## zinc telluride
r2SCAN results
on-site IFC of Te (isotropic): 7.6 eV/Å²